Crystal & Case & Method & Remark & Result \\
\hline
Ta(NH)Cl₂_ad + H_ad → Ta(NH)Cl_ad + HCl_ad on TaN(101̄1) (ε phase, N-terminated) & - & rev-vdW-DF2 & a lower path, on which other bonds change too, may exist; the barrier may be far too high, as the path may not begin at the reactant's lowest pose; the saddle is mainly another motion than the bond's breaking; a reactant or product has no intact minimum & breaking Ta-Cl bond distance at the TS 4.11 Å; Cl-H separation at the saddle point for the nascent bond 1.31 Å; rigid-slab imaginary frequency at the first-order saddle point, given as a positive number 202 cm^-1; net Bader charge of the adsorbate at the transition state -0.16 e; change in forward activation energy on including zero-point energy -0.05 eV \\
gas-phase reaction Ir(CH2CHCH2)(CO)3 → Ir(CH2CHCH2)(CO)2 + CO & - & ωB97M(2)//PBE0-D3(BJ) & not checked against measurements & ΔH_rxn at 298 K 76.0 kJ/mol \\
gaseous BMe2Et⁺ & doublet, cation of: ethyldimethylborane & ωB97X-D3(BJ) & - & E_ZPE 3.786 eV \\
amorphous Ga-Zn oxide (Ga:Zn = 5:1) & O vacancy (charge +1; the missing O was bonded to 3 Ga; nearest metals Ga at 1.7 Å, Ga at 1.8 Å, Ga at 2.3 Å, Ga at 3.4 Å and Ga at 3.4 Å) & r2SCAN & not checked against measurements; a learned potential made the glass; this form is never the stable one in HSE06 & rms width of the whole ESR spectrum from In, Ga and H hyperfine coupling 84.6 mT; overall ESR hyperfine broadening from In, Ga and H nuclei (standard deviation σ, single dominant nucleus excluded) 13.7 mT; participation ratio (PR) of the spin density as a fraction of a roughly 170-atom cell 0.037 \\